Computed values

HISS predicts that AgRhSr₂ (P4/mmm) has a bulk modulus of 39 GPa.
DFT (r2SCAN) gives Ga₄P₂AsSb (P-4m2) a bulk modulus of 73 GPa.
DFT (PBEsol) predicts that TiSnO4 (I-4m2) has a bulk modulus of 178 GPa.
DFT (r2SCAN) gives BaAg2Br8 (I422) (remark: doubtful: it relaxed to a cell whose proportions differ from the given one's by over 8%) a bulk modulus of 16 GPa.
MACE-MPA-0 (machine-learned potential) gives AgBSnO₄ (I-4) a bulk modulus of 81 GPa.
hybrid DFT (HSE06) predicts that KCu2SbSe4 (I-42m) has a bulk modulus of 36 GPa.
MACE-MPA-0 (machine-learned potential) gives NiB4 (R-3m) a bulk modulus of 225 GPa.
PET-OMAD-S (machine-learned potential) predicts that La₄SeO₃ (Pm-3m) has a bulk modulus of 118 GPa.
PET-OMAD-S (machine-learned potential) predicts that BiLiCa (I4/mmm) has a bulk modulus of 31 GPa.
DFT (PBEsol) predicts that CuLi₃Cl₄ (I-42m) has a bulk modulus of 31 GPa.
N12 gives B₃PAsSb (P3m1) a bulk modulus of 133 GPa.
DFT (r2SCAN) gives AlGaAs₂ (P2/m) a bulk modulus of 68 GPa.